First-principles data

| Formula | Space group | Functional | Energy of formation [eV per atom] |
|---|---|---|---|
| Mg3WN4 | Pmn21 | r2SCAN meta-GGA | -1.08 |